Calculated properties

1. (11-20)-oriented WC-type NbN surface, 8.9 Å film: vdW-DF (remark: doubtful: it includes the strain energy of another functional's geometry) γ_surf 2.9 J/m2
2. Heusler MnNi2Sn (space group Fm-3m), (110) surface, 4.2 Å film: PET-OMat-S (machine-learned potential) γ_surf 1.2 J/m2
3. (111)-oriented Cu surface, 22.7 Å film: PET-OMat-S (machine-learned potential) γ_surf 1.4 J/m2 [experimental value: Cu (Fm-3m): mean surface energy 1.65 J/m²]
4. (11-20)-oriented NiAgIn3 surface (space group P3m1, no. 156), 9.3 Å film: r²SCAN+rVV10 (remark: doubtful: it includes the strain energy of another functional's geometry) γ_surf 1.0 J/m2